Simulation summary

Calculations on Cr2Mn3Al (space group P4/mmm) with PBEsol+DMFT yield a largest screened d-shell local moment in the paramagnetic phase of 0.421 Bohr magnetons, a maximum short-time (τ = 0) d-shell moment of 1.982 Bohr magnetons and an effective mass enhancement of 1.380. With PET-OMat-S (machine-learned potential), we obtain for the (001) surface of Co4PtNi8 (space group C2/m) (10.2 Å film) a surface formation energy of 2.72 J/m². With PBEsol, we obtain for a two-dimensional crystal of MgV2O2F8 an ionization potential of 9.78 eV. Calculations on Fe3PtPd2 (space group Pmmm) with EAM (force field) yield an isotropic shear modulus μ (Hill approximation) of 57.40 GPa, a VRH-averaged elastic modulus E of 155.8 GPa, a Poisson's ratio (Voigt–Reuss–Hill average) of 0.357, an aggregate compressional wave velocity V_P of 4.615 km/s, a polycrystalline shear wave velocity of 2.177 km/s and an elastic Debye temperature θ_D of 309.0 K. Calculations on the Sb_Se defect (site 2 of 2) in ordered ZnSe0.5Te0.5 (space group Pmm2) (substitution level 1/6) with PBEsol yield a computed maximum gap around the Fermi energy of 0.630 eV and a computed E_gap (HOMO-LUMO) of 0.000 eV. In experiments on undoped ZnSe0.5Te0.5 (alloy, F-43m), the band gap is 2.3 eV. Calculations on Mg6S4TeSe (space group P1) with HSE06 yield a mean atomic volume of 24.8 Å³ per atom. With HSE06, we obtain for the (100) surface of TiVO4 (space group Pmma) (3.8 Å film) (remark: doubtful) a CBM depth below vacuum of 4.35 eV. With r2SCAN, we obtain for FeIr5(010) surface (space group Cm) (thickness t = 5.4 Å) a surface formation energy of 3.06 J/m². Calculations on Ca2ScO3 (space group Immm) with HSE03 yield a computed band gap E_g of 0.00 eV. With PBEsol, we obtain for ZrTiAg (space group I4mm) an elastic Debye temperature θ_D of 313.0 K. With r2SCAN, we obtain for Li2SrAg2P2(10-11) surface (space group R-3m) (thickness t = 7.4 Å) an ionization potential of 3.42 eV. With r2SCAN, we obtain for the (001) surface of LiBeN (space group P21/c) (11.8 Å film) an ionization potential of 5.05 eV. Calculations on MgAg2GeO4(100) surface (space group I-4) (thickness t = 5.0 Å) with HSE06 yield a computed direct band gap of 2.547 eV. Calculations on YPt3P (space group I4mm) with HSE06 (remark: doubtful: it includes the strain energy of another functional's geometry) yield a ΔH_f of -1.19 eV/atom. Calculations on Ta substituting for Cu in Ba2CuO3 (space group Immm) (1 in 5) with HSE06 yield a ΔE_sub of -4.77 eV. With r2SCAN, we obtain for a thin film exposing the (11-20) face of RhCo3Pt (~8 Å thick, outermost Rh replaced by Cu) a density of electronic states g(E) within roughly 0.2 eV on either side of the Fermi level of 0.830 states/eV per atom, a spin polarization P close to the Fermi level of -60.33 % and a largest local magnetic moment (spin contribution) of 2.145 Bohr magnetons.